Computed values

Task: estimate the HSE06 result for a silicon-for-gallium substitution next to a tellurium-for-phosphorus substitution in gallium monophosphide (charge +1, spin 1/2, about C3v symmetry, nucleus: P with 4 Ga at 2.36 Å, 5.52 Å from the atom with the most spin, mean of 3 alike) (remark: this charge is never the stable one; the isotropic part lacks core polarization).
Answer: isotropic ³¹P hyperfine coupling a 44.0 MHz and axial ³¹P hyperfine coupling b (A∥ = a + 2b) 3.26 MHz